Computed values

[a learned potential] amorphous Si0.76La0.15Al0.09O1.344N0.357: density = 3.173 g/cm³, number density = 72.57 atoms/nm³, mean coordination of the cations = 4.44
[r²SCAN+rVV10] amorphous 75.7GeO2–8.1Ta2O5–16.2TiO2 (mol%) (remark: a learned potential made the glass): density = 4.398 g/cm³, Young's modulus = 58.1 GPa, mean coordination of the cations = 4.43, mean bond length = 1.801 Å, formation energy = -2.15 eV/atom
[DFT (r2SCAN)] amorphous Co65B24Nb6Fe5 (remark: a learned potential made the glass): density = 8.210 g/cm³, mean coordination = 12.1, mean bond length = 2.415 Å, formation energy = -0.0185 eV/atom
[r²SCAN+rVV10] amorphous 40.8Al2O3–59.2SiO2 (mol%) (remark: a learned potential made the glass): density = 2.762 g/cm³, Young's modulus = 113 GPa, mean coordination of the cations = 4.33, mean bond length = 1.739 Å, formation energy = -3.07 eV/atom
[DFT (r2SCAN)] amorphous La0.48Si0.47Ti0.05O1.215N0.363 (remark: a learned potential made the glass): formation energy = -2.891 eV/atom
[r²SCAN with HSE06's shift] amorphous Ta77Ti16Nb7 oxide (remark: a learned potential made the glass): calculated Tauc gap = 4.46 eV, refractive index at 633 nm = 2.171
[r²SCAN+rVV10] amorphous Ge37Se34Te29 (remark: a learned potential made the glass): density = 4.786 g/cm³, Young's modulus = 19.2 GPa, mean coordination = 2.74, mean bond length = 2.516 Å, formation energy = -0.0729 eV/atom
[DFT (r2SCAN)] amorphous 48.1Al2O3–28.1TiO2–23.7HfO2 (mol%) (remark: a learned potential made the glass): static dielectric constant = 13.7
[DFT (r2SCAN)] amorphous Al0.39Si0.31Hf0.21Zr0.09O0.829N0.651 (remark: a learned potential made the glass): static dielectric constant = 11.6
[r²SCAN with HSE06's shift] amorphous Ge31Te36Se33 (remark: a learned potential made the glass): refractive index at 1550 nm = 3.519
[r²SCAN with HSE06's shift] amorphous 79.5SiO2–14.5Al2O3–6B2O3 (mol%) (remark: a learned potential made the glass): calculated Tauc gap = 7.02 eV, refractive index at 633 nm = 1.494
[DFT (r2SCAN)] amorphous 35.1Al2O3–33.8TiO2–31.1SiO2 (mol%) (remark: a learned potential made the glass): static dielectric constant = 10.2
[r²SCAN+rVV10] amorphous 23.5In2O3-46.9SnO2-29.6ZnO (mol%) (remark: a learned potential made the glass): density = 6.558 g/cm³, Young's modulus = 116 GPa, mean coordination of the cations = 5.50, mean bond length = 2.099 Å, formation energy = -1.73 eV/atom
[a learned potential] amorphous 48.9MgO–44.7SiO2–6.4La2O3 (mol%): density = 3.286 g/cm³, number density = 77.47 atoms/nm³, mean coordination of the cations = 4.767
[r²SCAN+rVV10] amorphous Ge27As22Se27Te24 (remark: a learned potential made the glass): density = 4.818 g/cm³, Young's modulus = 21.4 GPa, mean coordination = 2.76, mean bond length = 2.507 Å, formation energy = -0.0275 eV/atom
[r²SCAN with HSE06's shift] amorphous 79.5HfO2–14.5Al2O3–6Sc2O3 (mol%) (remark: a learned potential made the glass): calculated Tauc gap = 5.61 eV, refractive index at 633 nm = 2.012